Within r2SCAN, the (011) face of B31 NiSi (remark: on (011), next to Si) is found to have a barrier to splitting adsorbed NH3 in r2SCAN of 0.77 eV, a transition-state energy for splitting NH3 in r2SCAN of -0.151 eV and an energy of NH3's fragments side by side in r2SCAN of -1.69 eV.

The (010) face of FeCo6Al5 [No. 65] was studied in r2SCAN (remark: on (010), N next to Al and Co, H to Co), where its barrier to splitting adsorbed NH3 in r2SCAN equals 1.06 eV, its barrier to splitting gaseous NH3 in r2SCAN equals 0.44 eV, its energy of NH3's fragments side by side in r2SCAN equals -0.90 eV and its transition-state energy for splitting NH3 in r2SCAN equals 0.436 eV.